Simulation summary

| formula | symmetry | system | theory | remark | result |
|---|---|---|---|---|---|
| scission of a free Ge2H4 molecule yielding two separate GeH2 fragments | - | parent molecule: digermene | r2SCAN-D4//ωB97X-D3(BJ) | not checked against measurements | bond dissociation energy at 0 K 2.12 eV |
| bare (0001) surface of α-Al2O3 | - | ordered monolayer of the alcohol C8H18O (R-OH → RO* + H*, R = octyl, H* on a surface anion), 2.56 molecules per square nanometre, with 1 in the computational cell | rev-vdW-DF2 | this kind of calculation missed its lab check | monolayer height, measured from the uncoated surface's highest atom to the molecules' highest atom with H omitted 6.8 Å |
| LaIrAs | No. 109 | after r2SCAN structural relaxation | HSE06 + Boltzmann transport with a constant mean free path | the same calculation in r2SCAN missed its lab check | 295 K Hall concentration (unsigned, from the mean Hall coefficient) 2.27 ×10²² cm⁻³; μ_Hall/ℓ (T = 295 K, MFP ℓ in nm) 1.25 cm2/V·s |
| complexation of aqueous [MoO2(OH)2(H2O)] by C6H6O2 to form [MoO2(C6H5O2)(OH)(H2O)] with loss of H2O | - | ligand, in any protonation state: catecholate | PBE0-D3(BJ)/SMD//B3LYP-D4 with no outer waters | not checked against measurements, and ωB97M-V/SMD's mean absolute error on binding constants is 8.1 log units | decimal logarithm of the equilibrium constant K at 25 °C 0.1 |
| bare tungsten(110) | - | reaction HfI4 → HfI3* + I* at a full inhibitor layer of trimethoxy(propyl)silane (bound by Si(nPr)(OMe)3 → SiC5H13O2* + CH2O* + ½ H2; 2.0 per nm²), less one molecule per cell,, supercell area of 1.48 nm² | rev-vdW-DF2//r2SCAN+rVV10 | not checked against measurements; its electronic state is in doubt; the reference layer relaxed to a lower form | ΔE‡ relative to the separated reactants -3.79 eV; energy barrier with respect to the adsorbed state 0.30 eV; inhibitor-induced shift in transition-state energy (inhibited minus uninhibited surface, each at its best site) 0.91 eV; E(adsorbed products) − E(separated reactants) -3.79 eV |
| planar-constrained hexagonal h-Al0.83Sc0.17N with 2.08% of the cations replaced by Y | - | unstressed, disorder represented by a single Al39Sc8YN48 quasirandom cell | HSE06 on r2SCAN+rVV10 geometries | this method missed its lab check | calculated energy gap (counting any defect levels) 3.4 eV |
| yttrium-doped tetragonal Hf0.5Zr0.5O2 (P42/nmc), 6.25% of cation sites, with O vacancies on 1.56% (compensating) plus 1.56% (uncompensated) of O sites | - | unstressed, disorder represented by a single Hf15Zr15Y2O62 quasirandom cell | LDA | not checked against measurements | direction-averaged optical permittivity 5.57 |
| the reaction CHC* → C2* + H* on Si-terminated hexagonal MoSi2(10-11) | - | - | harmonic transition-state theory on r2SCAN+rVV10//rev-vdW-DF2 | the same calculation in rev-vdW-DF2 missed its lab check on barriers; the barrier may be too low, as DFT didn't follow the whole path | lg(k_fwd/s⁻¹) at 200 °C -4.8; lg(k_fwd/s⁻¹) at 300 °C -1.6; lg(k_fwd/s⁻¹) at 400 °C 0.7; lg(k_rev/s⁻¹) at 300 °C, site-normalised, unit coverages 6.2 |
| Si3N4 glass | - | reaction Si-N + NH3 → Si-NH2 + H-N of one molecule with one Si-N bond, for one representative 1.84 Å Si–N bond, attacked Si coordinated by 4 N, leaving N by 3 Si, at 102° and 118° to the breaking bond | r2SCAN+rVV10 | barely checked against measurements; a learned potential made the glass; other bonds change too; probably about 0.2 eV too low, to judge by coupled cluster on molecules; the highest of 2 saddles; the molecule is no longer intact at the start; a higher saddle may lie on the way | energy barrier relative to the most stable pre-reaction complex at the bond 0.50 eV |
| Al2Ti | No. 65 | (100) top surface, in-plane current perpendicular to [001], single crystal, fully diffuse surfaces, setting with a < b | r2SCAN + a Boltzmann size-effect model | not checked against measurements; its bulk resistivity comes from a calculation that missed its lab check | ρ_film (5 nm, 295 K) 46.5 uOhm cm; ρ_film (10 nm, 295 K) 32.1 uOhm cm; ρ_film (20 nm, 295 K) 24.3 uOhm cm |
| CH2NH/RhSi(011) (MnP-type, Si-terminated, axes b < a < c) | - | - | RPBE//rev-vdW-DF2 | the same calculation in rev-vdW-DF2 missed its lab check on binding energies | harmonic ΔG_ads at 200 °C, 10 Pa 0.57 eV; harmonic ΔG_ads at 300 °C, 10 Pa 0.84 eV; harmonic ΔG_ads at 400 °C, 10 Pa 1.11 eV |
| gas-phase reaction SiMe3(NHtBu) → SiMe3(NH2) + Me2C=CH2 | - | - | transition-state theory on ωB97M-V//PBE0-D3(BJ) | not checked against measurements | log10 of the high-pressure-limit unimolecular rate constant k∞ in s⁻¹ at 200 °C -19.3; log10 of the high-pressure-limit unimolecular rate constant k∞ in s⁻¹ at 300 °C -13.6; log10 of the high-pressure-limit unimolecular rate constant k∞ in s⁻¹ at 400 °C -9.6 |
| amorphous InZnO_x (In/Zn = 1/1) | - | O atom (neighbours Zn at 1.91 Å (which has 4 O), Zn at 1.95 Å (4 O), In at 2.09 Å (6 O)), quenched structure 2, no defects, broadening of 1 eV, energy axis shifted so the ZnO peak matches experiment | r2SCAN with half a core hole | not checked against measurements; a learned potential made the glass | X-ray absorption cross-section σ at O K-edge peak 1 of 4 0.91 Mb; maximum cross-section σ_max of O K-edge absorption peak 2 of 4 0.81 Mb; O K-edge XAS peak height (absolute cross section, 3rd of 4 peaks) 0.66 Mb; oxygen K-edge X-ray absorption cross section at peak 4 of 4 0.51 Mb |
| amorphous 4:2:3 indium-gallium-zinc oxide | - | Ga atom (bonded to 5 O; 3.41 Å from the defect) at interstitial H (charge -1; as a hydroxyl; nearest metals Zn at 2.7 Å, Ga at 2.7 Å, Zn at 2.7 Å, In at 2.8 Å and In at 3.0 Å) | r2SCAN | not checked against measurements; a learned potential made the glass; metals trap two of the electrons, and in HSE06 such forms are almost never as stable as charge +1; includes a lasting rearrangement of the glass; without the cell's charged background, about 0.2 eV higher per unit of positive charge; with the core hole its sign may differ | Ga 1s BE shift (initial state only) vs. mean Ga BE of the defect-free film 0.27 eV; initial-state chemical shift of the Ga 1s XPS binding energy from the same atom's defect-free value 0.00 eV |
| gaseous SiH3(StBu)⁻ | - | doublet, anion of: (tert-butanethiolato)silane | ωB97X-D3(BJ) | the ion is at best metastable | maximum Hirshfeld atomic spin population among the single-atom H ligands at the Si centre 0.13; Hirshfeld spin population on the tert-butanethiolato ligand 0.33 |
| gas-phase dissociative ionization e⁻ + SiH3(dmp) → SiH3 + dmp⁺ (rearranged) + 2 e⁻ | - | dmp: 3-dimethylaminopropyl | r2SCAN-D4//ωB97X-D3(BJ) | not checked against measurements | thermodynamic threshold energy at 0 K 8.44 eV |
| Cu | No. 225 | adsorbed Cl* on the (111) facet, unreconstructed vicinal (332), close-packed B-type steps (triangular microfacet), terrace width 11.7 Å, one Cl per 7.6 Å of step length, Cl in an fcc site at the step, bound to 2 step-edge and 1 terrace Cu | r2SCAN+rVV10 on rescaled PBEsol geometries | not checked against measurements | E − E(most stable terrace site) -0.27 eV |
| GaN | - | complex formed by interstitial N and Al at the Ga position, charge 0, spin 1/2, about C1 symmetry, nucleus: Ga with 4 N at 1.91 to 1.95 Å, 2.49 Å from the atom with the most spin | DD-PBE0 on HSE06 geometries | - | ⁶⁹Ga quadrupole coupling constant 31.1 MHz; N↑ − N↓ in the atom's Voronoi cell 0.032 electrons |
| polar orthorhombic (Pca21) ZrO2 with Ca on 3.12% of the cation sites and compensating vacancies on 1.56% of the O sites | - | (111) film at -1% biaxial strain, one quasi-random Zr31CaO63 cell, single domain, axis 1 the long one and 3 along the polarization as counted from fluorite | r2SCAN | not checked against measurements | e33 -1.48 C/m2; e31 -1.35 C/m2; e32 -1.87 C/m2; e15 -0.20 C/m2; e24 0.70 C/m2 |
| Cu substituted at the Ti position in non-crystalline Ti42C17N41 | - | mean across local environments, one per site | r2SCAN | not checked against measurements; a learned potential made the glass; some hops differ from the host atom's; sites were chosen for an easy hop of the host's atom | binding energy with an adjacent titanium vacancy, positive when binding is favorable 0.34 eV |
| Al | No. 225 | freestanding 1.15 nm (111) film, 5-atomic-layer slab, ordered H adsorption on the top side at a coverage of 7.3 × 10¹⁴ atoms/cm², conduction along [10-1] at 300 K | r2SCAN | not checked against measurements; the adsorbed layer is unstable against desorbing as molecules | ballistic conductance per unit width at E − EF = -0.2 eV 15.8 G₀/nm; ballistic conductance per unit width at E − EF = -0.1 eV 15.7 G₀/nm; ballistic conductance per unit width at E − EF = +0.1 eV 15.0 G₀/nm; ballistic conductance per unit width at E − EF = +0.2 eV 14.6 G₀/nm |
| the reaction SiI3* → SiI2* + I* on Si/Ti-terminated C54-TiSi2(131) (axes a < b < c) | - | - | harmonic transition-state theory on RPBE//rev-vdW-DF2 | the path may rise further; the barrier may be far too high, as the path may not begin at the reactant's lowest pose; only an estimate, as no saddle converged; further bonds break past the saddle | lg(k_fwd/s⁻¹) at 200 °C 9.1; lg(k_fwd/s⁻¹) at 300 °C 9.7; lg(k_fwd/s⁻¹) at 400 °C 10.1; lg(k_rev/s⁻¹) at 300 °C, site-normalised, unit coverages 5.3 |
| Mo3Si | No. 223 | H at an interstitial site | LAK + defect scattering theory | not checked against measurements | residual resistivity increase per at.% of defects, dilute limit 1.15 μΩ cm per at.% |
| amorphous In-Ga-Zn oxide (In:Ga:Zn = 10:1:1) | - | In atom (neighbours O at 2.06, 2.08, 2.12 and 2.25 Å; H at 1.81 Å; nearest metal In at 3.14 Å; 1.81 Å from the defect) at an O vacancy holding one H (charge -1; as H on metal; the missing O was bonded to 4 In; nearest metals In at 2.2 Å, In at 2.2 Å, In at 2.2 Å, In at 2.3 Å and In at 3.6 Å) | r2SCAN | such values missed their lab check, which had only other elements; a learned potential made the glass; it may ionize in a larger cell; metals trap two of the electrons, and in HSE06 such forms are almost never as stable as charge +1; the sign means little, as η is near 1 | quadrupole coupling constant C_Q of ¹¹⁵In -119 MHz; η (EFG) 0.95 |